Computed values

* (112̄0)-oriented hcp aluminum surface, 7.1 Å slab: DFT-LDA work function 4.18 eV; vs lab value: Al (Fm-3m): work function = 4.08 eV (approximate, electrode metal)
* Cs3CoF6 (Fm-3m), (110) surface, 10.2 Å film: GGA-PBE (remark: not the ground state; doubtful: the run may have ended in a false, metastable or unconverged electronic or spin state) work function 4.45 eV